Simulation summary

At the PBE+U level, Ca4Ni6O13 [Fmm2] shows an a of 12.74 Å, a lattice constant b of 12.75 Å and a cell parameter along the c axis of 9.007 Å.

According to DFT-PBE, V6Co6B [Fd-3m] has a ΔH_f of -0.14 eV atom⁻¹.